rutile-phase TiO2 containing 2 Al in place of Ti and 1 vacant O site per 16 formula units, lowest arrangement found, (110) film strained 50% of the way to the lattice of SnO2, space group Cm, the ideal rutile cell's axes a ≤ b, single domain at 0 K and fixed strain
functional: r2SCAN+rVV10 with PBEsol's Born charges and ε∞
remark: this method missed its lab check; the rutile cell can't hold a distortion that may lower it; for one orientation of the dopants; the cell is polar, so this may be a frozen ferroelectric's response; undoped rutile TiO2 comes out much too soft
out-of-plane dielectric constant between fields of ±1 MV/cm: 44.0
change in out-of-plane polarization from 0 to 1 MV/cm, for the stiffer sign of the field: 3.76 μC/cm2
energy-storage density W at 1 MV/cm normal to the film in the stiffer sense: 1.87 J/cm³

rutile TiO2 with 2 Al for Ti and 1 O vacancy in 16 formula units, lowest arrangement found, (101) film clamped to the lattice of IrO2, space group Cm, the ideal rutile cell's axes, single domain at 0 K and fixed strain
functional: LDA
remark: the same calculation in r2SCAN+rVV10 missed its lab check; the rutile cell can't hold a distortion that may lower it; functionals give different space groups; for one orientation of the dopants; the cell is polar, so this may be a frozen ferroelectric's response; undoped rutile TiO2 comes out much too soft
out-of-plane dielectric constant between fields of ±1 MV/cm: 167
change in out-of-plane polarization from 0 to 1 MV/cm, for the stiffer sign of the field: 14.57 μC/cm2
energy-storage density W at 1 MV/cm normal to the film in the stiffer sense: 6.03 J/cm³

4-formula-unit perovskite SrTiO3 cell containing 1 In in place of Ti and 1 H on interstitial sites, minimum-energy configuration among those sampled, fully optimized, P1 symmetry, a ≤ b ≤ c in pseudocubic notation, monodomain, clamped-cell response at 0 K
functional: PBEsol
remark: the same calculation in r2SCAN+rVV10 missed its lab check; the cell is polar, so this may be a frozen ferroelectric's response; omits the quantum motion that keeps real SrTiO3 non-polar
ΔD/(ε_0 ΔE) along b between E = ±1 MV/cm: 117
polarization change ΔP along b under a field of 1 MV/cm applied in the stiffer sense: 9.02 μC/cm2
stored energy density ∫E dP from 0 to 1 MV/cm along b, on the stiffer side of the P–E curve: 3.27 J/cm³
P_ind along b at 1 MV/cm (softer field polarity): 11.60 μC/cm2
volumetric capacitive energy density at 1 MV cm⁻¹ along b, for the field sign giving the larger induced polarization: 3.76 J/cm³

a (101) superlattice of rutile TiO2 and ZrO2, 1 and 1 cation planes in turn, stress-free, space group Pc, the ideal rutile cell's axes, single domain at 0 K and fixed strain
functional: r2SCAN+rVV10 with PBEsol's Born charges and ε∞
remark: this method missed its lab check; the cell is polar, so this may be a frozen ferroelectric's response; undoped rutile TiO2 comes out much too soft
k value normal to the layers between fields of ±1 MV/cm: 61.4
polarization induced by 1 MV/cm (normal to the layers, in the stiffer sense): 5.32 μC/cm²
energy density stored at 1 MV/cm (normal to the layers, in the stiffer sense): 2.63 J/cm³
polarization induced by 1 MV/cm (normal to the layers, in the softer sense): 5.37 μC/cm²
energy density stored at 1 MV/cm (normal to the layers, in the softer sense): 2.67 J/cm³

a (110) superlattice of rutile TiO2 and GeO2, 3 and 1 cation planes in turn, stress-free, space group Pmmm, the ideal rutile cell's axes a ≤ b, single domain at 0 K and fixed strain
functional: PBEsol
remark: the same calculation in r2SCAN+rVV10 missed its lab check; undoped rutile TiO2 comes out much too soft
k value normal to the layers between fields of ±1 MV/cm: 56.3
induced dipole moment per unit volume perpendicular to the layers at 1 MV/cm: 4.90 μC/cm2
energy storage density at 1 MV/cm perpendicular to the layers: 2.45 J/cm³

perovskite SrTiO3:Sn (4 Sn_Ti per 8 f.u.), one stress-free quasi-random supercell, space group: P1, pseudocubic axes: a ≤ b ≤ c, single domain, temperature: 0 K, strain: fixed
functional: LDA
remark: the same calculation in r2SCAN+rVV10 missed its lab check; the cell is polar, so this may be a frozen ferroelectric's response; omits the quantum motion that keeps real SrTiO3 non-polar
ΔD/(ε_0 ΔE) along a between E = ±1 MV/cm: 70.5
polarization change ΔP along a under 1 MV/cm applied in the dielectrically stiffer sense: 5.29 μC/cm2
energy-storage density W at E = 1 MV/cm (E ∥ a, stiffer sense): 2.22 J/cm³
electric-field-induced polarisation at 1 MV/cm along the softer of the ±a directions: 7.01 μC/cm2
capacitive energy density at an a-axis electric field of 1 MV/cm with the softer polarity: 2.76 J/cm³

perovskite (CaTiO3)_8 cell with N occupying 2 of the O positions and 1 more left vacant, minimum-energy configuration among those sampled, fully optimized, P1 symmetry, a ≤ b ≤ c in pseudocubic notation, monodomain, clamped-cell response at 0 K
functional: LDA
remark: the same calculation in r2SCAN+rVV10 missed its lab check; the cell is polar, so this may be a frozen ferroelectric's response; r2SCAN+rVV10 overestimates undoped CaTiO3's permittivity
effective dielectric constant along the c axis over a ±1 MV/cm field range: 106
field-induced polarization at 1 MV/cm along c (stiffer field polarity): 8.70 μC/cm2
energy-storage density W at E = 1 MV/cm (E ∥ c, stiffer polarity): 3.71 J/cm³
dielectric polarization induced by a c-axis bias of 1 MV/cm of the softer polarity: 9.86 μC/cm2
dielectric energy storage density at 1 MV/cm along the more polarizable of the +c and −c directions: 4.26 J/cm³

Ba-doped, O-deficient anatase TiO2 (1 Ba_Ti + 1 V_O in 16 f.u.), stress-free P1 cell, most stable atomic arrangement found, axes from the ideal anatase lattice (a ≤ b), evaluated for a single domain at 0 K with strain clamped
functional: PBEsol
remark: the same calculation in r2SCAN+rVV10 missed its lab check; the anatase cell is partly reconstructed; functionals disagree on whether it's polar; seems to include a switch that may be irreversible; the cell is polar, so this may be a frozen ferroelectric's response
ΔD/(ε_0 ΔE) along a between E = ±1 MV/cm: 82.8
polarization change ΔP along a under 1 MV/cm applied in the dielectrically stiffer sense: 4.80 μC/cm2
energy-storage density W at E = 1 MV/cm (E ∥ a, stiffer sense): 2.30 J/cm³
electric-field-induced polarisation at 1 MV/cm along the softer of the ±a directions: 9.68 μC/cm2
capacitive energy density at an a-axis electric field of 1 MV/cm with the softer polarity: 2.58 J/cm³

rutile-phase TiO2 containing 1 Ca in place of Ti and 1 vacant O site per 8 formula units, lowest-energy ordering found, stress-free Cm structure, ideal rutile setting with a ≤ b, clamped single-domain response at 0 K
functional: PBEsol
remark: the same calculation in r2SCAN+rVV10 missed its lab check; undoped rutile TiO2 comes out much too soft
effective dielectric constant along the c axis over a ±1 MV/cm field range: 30.8
field-induced polarization at 1 MV/cm along c (stiffer field polarity): 2.63 μC/cm2
energy-storage density W at E = 1 MV/cm (E ∥ c, stiffer polarity): 1.31 J/cm³
dielectric polarization induced by a c-axis bias of 1 MV/cm of the softer polarity: 2.64 μC/cm2
dielectric energy storage density at 1 MV/cm along the more polarizable of the +c and −c directions: 1.32 J/cm³

superlattice of alternating (110) layers of perovskite SrTiO3 and BaTiO3, 3 and 1 cation planes in turn, stress-free, space group Pm, pseudocubic axes a ≤ b, single domain at 0 K and fixed strain
functional: r2SCAN+rVV10 with PBEsol's Born charges and ε∞
remark: this method missed its lab check; functionals disagree on how polar it is; seems to include a switch that may be irreversible; the cell is polar, so this may be a frozen ferroelectric's response; omits the quantum motion that keeps real SrTiO3 non-polar
k value normal to the layers between fields of ±1 MV/cm: 328
induced dipole moment per unit volume perpendicular to the layers at 1 MV/cm: 28.92 μC/cm2
energy storage density at 1 MV/cm perpendicular to the layers: 4.49 J/cm³

Sr4Ti3O10 in the Ruddlesden-Popper structure with 1 substitutional Zr on the Ti sublattice per 2-formula-unit cell, stress-free, space group C2/m, the ideal Ruddlesden-Popper cell's axes a ≤ b, single domain at 0 K and fixed strain
functional: r2SCAN+rVV10 with PBEsol's Born charges and ε∞
remark: this method missed its lab check
ΔD/(ε_0 ΔE) along a between E = ±1 MV/cm: 119
a-axis polarisation induced by a field of 1 MV/cm: 10.46 μC/cm2
energy stored per unit volume at 1 MV/cm in the a direction: 4.37 J/cm³

nonstoichiometric perovskite SrTiO3 missing 1 Sr and 1 O per 4-formula-unit supercell, minimum-energy configuration among those sampled, fully optimized, P1 symmetry, a ≤ b ≤ c in pseudocubic notation, monodomain, clamped-cell response at 0 K
functional: r2SCAN+rVV10 with PBEsol's Born charges and ε∞
remark: this method missed its lab check; functionals disagree on whether it's polar; seems to include a switch that may be irreversible; the cell is polar, so this may be a frozen ferroelectric's response; omits the quantum motion that keeps real SrTiO3 non-polar
ΔD/(ε_0 ΔE) along b between E = ±1 MV/cm: 119
polarization change ΔP along b under a field of 1 MV/cm applied in the stiffer sense: 3.79 μC/cm2
stored energy density ∫E dP from 0 to 1 MV/cm along b, on the stiffer side of the P–E curve: 1.70 J/cm³
P_ind along b at 1 MV/cm (softer field polarity): 17.02 μC/cm2
volumetric capacitive energy density at 1 MV cm⁻¹ along b, for the field sign giving the larger induced polarization: 2.63 J/cm³

a (001) superlattice of rutile TiO2 and SnO2, 2 and 1 cation planes in turn, stress-free, space group P21/c, the ideal rutile cell's axes a ≤ b, single domain at 0 K and fixed strain
functional: LDA
remark: the same calculation in r2SCAN+rVV10 missed its lab check; the rutile cell can't hold a distortion that may lower it; its symmetry isn't settled; undoped rutile TiO2 comes out much too soft
k value normal to the layers between fields of ±1 MV/cm: 48.1
induced dipole moment per unit volume perpendicular to the layers at 1 MV/cm: 4.17 μC/cm2
energy storage density at 1 MV/cm perpendicular to the layers: 2.08 J/cm³

rutile polymorph of TiO2, (101) film at -0.5% biaxial strain, space group P21/c, the ideal rutile cell's axes, single domain at 0 K and fixed strain
functional: LDA
remark: the same calculation in r2SCAN+rVV10 missed its lab check; undoped rutile TiO2 comes out much too soft
out-of-plane dielectric constant between fields of ±1 MV/cm: 228
induced OOP polarization at a bias field of 1 MV/cm: 20.10 μC/cm2
out-of-plane W_st at 1 MV/cm: 9.17 J/cm³

rutile TiO2 with 2 Sc for Ti and 2 Ta for Ti in 8 formula units, lowest arrangement found, stress-free, space group Imma, the ideal rutile cell's axes a ≤ b, single domain at 0 K and fixed strain
functional: r2SCAN+rVV10 with PBEsol's Born charges and ε∞
remark: this method missed its lab check; functionals disagree on whether it's polar; undoped rutile TiO2 comes out much too soft
effective dielectric constant along the c axis over a ±1 MV/cm field range: 253
P_ind along c (E = 1 MV/cm): 22.29 μC/cm2
volumetric capacitive energy density at 1 MV cm⁻¹ along c: 6.84 J/cm³

CaTiO3 (perovskite, 8 f.u. cell, 4 La in place of Ca, 4 Al in place of Ti), one stress-free quasi-random supercell, space group: P1, pseudocubic axes: a ≤ b ≤ c, single domain, temperature: 0 K, strain: fixed
functional: r2SCAN+rVV10 with PBEsol's Born charges and ε∞
remark: this method missed its lab check; the perovskite cell's tilts and polarity may come from its cation order; r2SCAN+rVV10 overestimates undoped CaTiO3's permittivity
effective dielectric constant along the c axis over a ±1 MV/cm field range: 47.0
field-induced polarization at 1 MV/cm along c (stiffer field polarity): 3.94 μC/cm2
energy-storage density W at E = 1 MV/cm (E ∥ c, stiffer polarity): 1.95 J/cm³
dielectric polarization induced by a c-axis bias of 1 MV/cm of the softer polarity: 4.20 μC/cm2
dielectric energy storage density at 1 MV/cm along the more polarizable of the +c and −c directions: 2.12 J/cm³

MgO:Be (rock salt, 1 Be_Mg in 16 f.u.), (111) film at -1% biaxial strain, space group Cm, pseudocubic axes a ≤ b ≤ c, single domain at 0 K and fixed strain
functional: LDA
remark: not checked against measurements; r2SCAN+rVV10 misses the rise in permittivity seen in real (Be,Mg)O films
out-of-plane dielectric constant between fields of ±1 MV/cm: 10.4
change in out-of-plane polarization from 0 to 1 MV/cm, for the stiffer sign of the field: 0.83 μC/cm2
energy-storage density W at 1 MV/cm normal to the film in the stiffer sense: 0.41 J/cm³

rutile TiO2/SiO2 (001) superlattice, 1 and 1 cation planes in turn, stress-free, space group Cmmm, the ideal rutile cell's axes a ≤ b, single domain at 0 K and fixed strain
functional: r2SCAN+rVV10 with PBEsol's Born charges and ε∞
remark: this method missed its lab check; undoped rutile TiO2 comes out much too soft
k value normal to the layers between fields of ±1 MV/cm: 113
induced dipole moment per unit volume perpendicular to the layers at 1 MV/cm: 9.88 μC/cm2
energy storage density at 1 MV/cm perpendicular to the layers: 4.65 J/cm³

rutile TiO2 supercell (8 formula units) with 1 Al and 1 Ta substituting for Ti atoms, most stable candidate in the search, 0% biaxially strained (110) layer with Cm symmetry, rutile prototype axes with b ≥ a, monodomain at 0 K with no strain relaxation
functional: r2SCAN+rVV10 with PBEsol's Born charges and ε∞
remark: this method missed its lab check; for one orientation of the dopants; seems to include a switch that may be irreversible; the cell is polar, so this may be a frozen ferroelectric's response; undoped rutile TiO2 comes out much too soft
out-of-plane dielectric constant between fields of ±1 MV/cm: 203
change in out-of-plane polarization from 0 to 1 MV/cm, for the stiffer sign of the field: 12.86 μC/cm2
energy-storage density W at 1 MV/cm normal to the film in the stiffer sense: 6.47 J/cm³

superlattice of alternating (111) layers of perovskite SrTiO3 and SrHfO3, 2 and 2 cation planes in turn, stress-free, space group Pc, pseudocubic axes a ≤ b ≤ c, single domain at 0 K and fixed strain
functional: PBEsol
remark: the same calculation in r2SCAN+rVV10 missed its lab check; omits the quantum motion that keeps real SrTiO3 non-polar
k value normal to the layers between fields of ±1 MV/cm: 69.5
polarization induced by 1 MV/cm (normal to the layers, in the stiffer sense): 6.05 μC/cm²
energy density stored at 1 MV/cm (normal to the layers, in the stiffer sense): 3.01 J/cm³
polarization induced by 1 MV/cm (normal to the layers, in the softer sense): 6.08 μC/cm²
energy density stored at 1 MV/cm (normal to the layers, in the softer sense): 3.01 J/cm³

DyAlO3 with the perovskite structure, orthorhombic Pnma, pseudocubic axes a ≤ b ≤ c, single domain at 0 K, cell clamped at its zero-stress geometry
functional: PBEsol
remark: not checked against measurements
effective dielectric constant along the c axis over a ±1 MV/cm field range: 16.9
P_ind along c (E = 1 MV/cm): 1.41 μC/cm2
volumetric capacitive energy density at 1 MV cm⁻¹ along c: 0.70 J/cm³

perovskite (CaTiO3)_8 cell with Y occupying 2 of the Ca positions and 1 more left vacant, lowest-energy configuration found, zero stress, space group Pm, pseudocubic axes a ≤ b ≤ c, single-domain response at 0 K and constant strain
functional: PBEsol
remark: the same calculation in r2SCAN+rVV10 missed its lab check; the perovskite cell's tilts and polarity may come from its cation order; the cell is polar, so this may be a frozen ferroelectric's response; r2SCAN+rVV10 overestimates undoped CaTiO3's permittivity
ΔD/(ε_0 ΔE) along a between E = ±1 MV/cm: 124
a-axis polarisation induced by a field of 1 MV/cm: 10.90 μC/cm2
energy stored per unit volume at 1 MV/cm in the a direction: 4.58 J/cm³

perovskite SrTiO3:Zr (1 Zr_Ti per 4 f.u.), (001) film, -1% biaxial strain, space group P1, pseudocubic axes with a ≤ b, single domain, T = 0 K, constant strain
functional: PBEsol
remark: the same calculation in r2SCAN+rVV10 missed its lab check; for one orientation of the dopants; the cell is polar, so this may be a frozen ferroelectric's response; its symmetry isn't settled; omits the quantum motion that keeps real SrTiO3 non-polar
out-of-plane dielectric constant between fields of ±1 MV/cm: 50.9
change in out-of-plane polarization from 0 to 1 MV/cm, for the stiffer sign of the field: 4.41 μC/cm2
energy-storage density W at 1 MV/cm normal to the film in the stiffer sense: 2.23 J/cm³

anatase-type TiO2 doped with 1 Ti-site In and 1 O-site F per 8 formula units, lowest arrangement found, stress-free, space group Cmm2, the ideal anatase cell's axes a ≤ b, single domain at 0 K and fixed strain
functional: PBEsol
remark: the same calculation in r2SCAN+rVV10 missed its lab check
ΔD/(ε_0 ΔE) along b between E = ±1 MV/cm: 78.5
induced dielectric polarization P_ind (E ∥ b, 1 MV/cm): 6.87 μC/cm2
energy-storage density W at E = 1 MV/cm (E ∥ b): 3.30 J/cm³

perovskite BaSnO3, (001) film at -2% biaxial strain, space group I4/mcm, pseudocubic axes a ≤ b, single domain at 0 K and fixed strain
functional: PBEsol
remark: not checked against measurements
out-of-plane dielectric constant between fields of ±1 MV/cm: 22.0
induced OOP polarization at a bias field of 1 MV/cm: 1.86 μC/cm2
out-of-plane W_st at 1 MV/cm: 0.94 J/cm³

Ruddlesden-Popper Ca2ZrO4, (001) film at -2% biaxial strain, space group Pbca, the ideal Ruddlesden-Popper cell's axes a ≤ b, single domain at 0 K and fixed strain
functional: LDA
remark: not checked against measurements
out-of-plane dielectric constant between fields of ±1 MV/cm: 16.4
induced OOP polarization at a bias field of 1 MV/cm: 1.37 μC/cm2
out-of-plane W_st at 1 MV/cm: 0.68 J/cm³

SrTiO3 (perovskite, 4 f.u.) with Ga-for-Ti substitution (×2) and O vacancy (×1), lowest arrangement found, stress-free, space group Amm2, pseudocubic axes a ≤ b ≤ c, single domain at 0 K and fixed strain
functional: PBEsol
remark: the same calculation in r2SCAN+rVV10 missed its lab check; the cell is polar, so this may be a frozen ferroelectric's response; omits the quantum motion that keeps real SrTiO3 non-polar
ΔD/(ε_0 ΔE) along b between E = ±1 MV/cm: 92.1
induced dielectric polarization P_ind (E ∥ b, 1 MV/cm): 8.07 μC/cm2
energy-storage density W at E = 1 MV/cm (E ∥ b): 3.64 J/cm³

perovskite GdScO3, (001) film at +2% biaxial strain, space group P21/m, pseudocubic axes a ≤ b, single domain at 0 K and fixed strain
functional: r2SCAN+rVV10 with PBEsol's Born charges and ε∞
remark: not checked against measurements
out-of-plane dielectric constant between fields of ±1 MV/cm: 21.8
induced OOP polarization at a bias field of 1 MV/cm: 1.85 μC/cm2
out-of-plane W_st at 1 MV/cm: 0.93 J/cm³

TiO2:Zr (rutile, 1 Zr_Ti in 8 f.u.), (101) film coherently strained to RuO2, space group P-1, ideal rutile axes, single domain, T = 0 K, constant strain
functional: r2SCAN+rVV10 with PBEsol's Born charges and ε∞
remark: this method missed its lab check; functionals disagree on whether it's polar; for one orientation of the dopants; undoped rutile TiO2 comes out much too soft
out-of-plane dielectric constant between fields of ±1 MV/cm: 263
induced OOP polarization at a bias field of 1 MV/cm: 23.21 μC/cm2
out-of-plane W_st at 1 MV/cm: 8.24 J/cm³

Sc-doped anatase TiO2 with 1 Sc on the Ti sublattice and 1 H at interstitial sites per 16 f.u., lowest arrangement found, stress-free, space group Pm, the ideal anatase cell's axes a ≤ b, single domain at 0 K and fixed strain
functional: LDA
remark: the same calculation in r2SCAN+rVV10 missed its lab check
ΔD/(ε_0 ΔE) along a between E = ±1 MV/cm: 53.4
polarization change ΔP along a under 1 MV/cm applied in the dielectrically stiffer sense: 4.63 μC/cm2
energy-storage density W at E = 1 MV/cm (E ∥ a, stiffer sense): 2.30 J/cm³
electric-field-induced polarisation at 1 MV/cm along the softer of the ±a directions: 4.65 μC/cm2
capacitive energy density at an a-axis electric field of 1 MV/cm with the softer polarity: 2.32 J/cm³

perovskite BaTiO3:Ca (4 Ca_Ba per 8 f.u.), one quasi-random cell, stress-free, space group Pmm2, pseudocubic axes a ≤ b ≤ c, single domain at 0 K and fixed strain
functional: r2SCAN+rVV10 with PBEsol's Born charges and ε∞
remark: this method missed its lab check; the perovskite cell's tilts and polarity may come from its cation order; the cell is polar, so this may be a frozen ferroelectric's response
ΔD/(ε_0 ΔE) along b between E = ±1 MV/cm: 127
induced dielectric polarization P_ind (E ∥ b, 1 MV/cm): 11.16 μC/cm2
energy-storage density W at E = 1 MV/cm (E ∥ b): 5.08 J/cm³

rutile-phase TiO2 containing 2 Y in place of Ti and 1 vacant O site per 8 formula units, MoO2-clamped (110) epitaxial film, most stable arrangement identified, space group C2, ideal rutile axis convention with a ≤ b, fixed-strain monodomain values at 0 K
functional: PBEsol
remark: the same calculation in r2SCAN+rVV10 missed its lab check; the rutile cell is partly reconstructed; functionals give different space groups; for one orientation of the dopants; undoped rutile TiO2 comes out much too soft
out-of-plane dielectric constant between fields of ±1 MV/cm: 10.3
induced OOP polarization at a bias field of 1 MV/cm: 0.82 μC/cm2
out-of-plane W_st at 1 MV/cm: 0.41 J/cm³